[PBEsol] trigonal Ga2AlN3 (P3m1), P3m1 order with 17% unlike pairs: cell volume per atom = 11.1 Å³/atom
[PBE+D3(BJ)] trigonal Mo4S5Se3 (P3m1): cell volume per atom = 18.1 Å³/atom
[SevenNet-l3i5 (machine-learned potential)] tetragonal PtNi2 (I4/mmm): cell volume per atom = 12.7 Å³/atom
[PET-OMat-S (machine-learned potential)] tetragonal NiAg2Al3 (P4/mmm), -0.75% biaxial strain in the (001) plane: cell volume per atom = 15.1 Å³/atom
[MACE-MPA-0 (machine-learned potential)] orthorhombic TiTaSi4 (F222), at 16 GPa: cell volume per atom = 13.3 Å³/atom
[PBE] monoclinic Hf4CN3 (C2/m), +1.5% biaxial strain in the (001) plane: cell volume per atom = 12.1 Å³/atom
[PBE] Tm5Ni2In4 (Pbam): cell volume per atom = 22.7 Å³/atom
[PBE+D3(BJ)] hexagonal MoWS4 (P-6m2): cell volume per atom = 17.3 Å³/atom